GaN doped to 10^15 cm⁻³ with magnesium, grown at 780 °C in 10^0 bar of hydrogen with the anion chemical potential a fraction 1 of the way from the anion-poor to the anion-rich limit, and subsequently annealed at 780 °C
functional: VASP (PBEsol with hybrid band edges)
remark: hydrogen from H2 or its compound with the anion, whichever gives it the lower chemical potential
E_A − E_V: 0.529 eV

Al3GaAsSb3 on +0.45%-strained In2PAs (anion first)
functional: DFT (PBEsol)
strain magnitude in the barrier: 0.303 %

ZrAsS (P4/nmm, No. 129), (100) facet
functional: r2SCAN+rVV10
surface energy γ: 0.9 J m⁻²

Rh2CdTe (P4/nmm, No. 129)
functional: r2SCAN meta-GGA
V/N: 21 Å^3/atom

AcIr2B2 (I4/mmm), (001) surface
functional: r2SCAN meta-GGA
surface energy γ: 1.4 J m⁻²

Li3LuI6 (C2, No. 5), iodine-site tellurium
functional: the study of a defect (r2SCAN+rVV10, against HSE06's band edges)
formation energy of the defect with the Fermi level at mid-gap, under growth conditions that favour it: 0.73 eV
hν_max of the emission band: 2.04 eV
defect capture barrier E_b (classical): 1.23 eV

NdRhSi (P4/nmm, No. 129)
functional: r2SCAN meta-GGA
formation energy from the elements: -1.0 eV/atom

LiBe4AlN4 (P-3m1, No. 164)
functional: HSE06 hybrid DFT
calculated band-gap energy: 5.3 eV

tris(dimethylamino)methoxysilane at 220 °C
functional: B3LYP-D3(BJ) energies with OrbMol vibrations in transition-state theory
log₁₀ of the oxide selectivity S_oxide: 9.56

F (CN = 3) neighboring Al in a polar HfO2 host with Δμ(O) set to −2.8 eV
functional: HSE06 hybrid DFT
optical trap depth of the first electron: 1.54 eV
E_b: 0.584 eV

platinum contact to the (110) face of silicon through a spacer of AlP 2 planes thick
functional: our DFT code (LDA)
Φ_Bn: 0.940 eV
log10 of the midgap density of states: 13.87 per eV and cm²
work of separation per unit area: 2.05 J m⁻²

TiC/HfO2 (1.8 nm)/SiO2 (0.7 nm) gate stack with 1 Al in the cap plane, 2 N in the oxygen plane and 4 Al in the contact plane
functional: drift-diffusion with the PBEsol barrier (HSE06 oxide band edges)
gate voltage at threshold: 0.314 V
channel charge density: 5.79 10¹²/cm²

GaIn3Sb4 system at a strain level of −2 percent
functional: HSE with spin-orbit coupling, exact exchange interpolated by composition
height of the lowest X or L valley: 0.173 eV

34 nm Si with [As] = 4×10²⁰ cm⁻³ on a background of [B] = 5×10¹⁸ cm⁻³ (anneal: 1150 °C, 0.4 s, interstitial multiplier 2.3)
functional: VASP (r2SCAN) with the Fermi model
drive-in length: 17.0 nm
R_s: 183 Ω/sq
profile abruptness at X_j: 2.90 nm/decade
active doping level at the surface: 15.9 10¹⁹ cm⁻³

9R perovskite BaSiO3
functional: r2SCAN meta-GGA
V/N: 12 Å^3/atom

InAlS3 (C2/m), P on S's site
functional: the study of a defect (r2SCAN, against HSE06's band edges, with one trapped carrier's self-interaction removed)
formation energy of the defect with the Fermi level at mid-gap, under growth conditions that favour it: 1.38 eV
photon energy at the acceptor emission maximum: 0.75 eV
defect capture barrier E_b (classical): 0.17 eV

Nb3Sn8 (C2/c, No. 15), nonmagnetic calculation
functional: r2SCAN+rVV10
mass density: 7.92 g/cm³
E_coh: 4.44 eV/atom
DOS at E_F: 0.507 per eV per atom

La2RuIr (I4/mmm, No. 139)
functional: r2SCAN+rVV10
net spin moment: 0.0 μ_B/atom

ReTeSe (P-1)
functional: r2SCAN+rVV10
mass density: 9.39 g/cm³
E_coh: 4.64 eV/atom

Ga2I3 (P2_1/c, No. 14)
functional: r2SCAN+rVV10
net spin moment: 0.0 μ_B/atom

CaLuPt2 (Fm-3m, No. 225), (110) facet
functional: r2SCAN meta-GGA
surface energy γ: 1.0 J m⁻²

IrSi2 (C2/m, No. 12)
functional: r2SCAN meta-GGA
V/N: 15 Å^3/atom

aluminum-doped 4H-SiC with a doping concentration of 10^19.4 cm⁻³, grown at 2000 °C and anion share 1
functional: HSE06 defect energies in mass action
log₁₀ of the hole density in cm⁻³: 18.21
log10 of the number of compensating elementary charges per cm³: 15.25
decimal logarithm of the solubility in atoms per cubic centimetre: 20.08
chemical-potential supersaturation: -0.563 eV

LiBaPO4 (P6_3, No. 173), (11-20) facet
functional: r2SCAN meta-GGA
surface energy γ: 0.8 J m⁻²

CN/Ge1Si1Ge2Si1/F channel (3% compressive strain, 8.3E12 electrons/cm²)
functional: r2SCAN meta-GGA
band gap change due to the Stark effect: -81 meV
gate voltage: -2.84 V
CET: 1.83 nm

Cu2ScS2 (P-3m1, No. 164)
functional: r2SCAN+rVV10
net spin moment: 0.0 μ_B/atom

LiGaI2 (I4_1/amd, No. 141)
functional: HSE06 hybrid DFT
calculated band-gap energy: 2.3 eV

GaAlS3 (Cc)
functional: r2SCAN meta-GGA
V/N: 22 Å^3/atom

Mg3Cu2Sb3 (Imm2), (110) surface
functional: r2SCAN meta-GGA
surface energy γ: 0.8 J m⁻²

Np2GeSe (R-3m, No. 166)
functional: r2SCAN meta-GGA
net spin moment: 0.0 μ_B/atom

PbMgI4 (P2/m, No. 10)
functional: r2SCAN+rVV10
formation energy from the elements: -1.0 eV/atom

⅔ CH3 + ⅓ Cl on Ge(111) at +1.2% strain
functional: our DFT code (LDA)
remark: counted from the hydrogen-terminated face
induced surface stress: 0.0599 N/m